Simulation summary

AuBiTe₃ (Cmc2₁, no. 36)
functional: PBEsol
V/N: 34 A^3/atom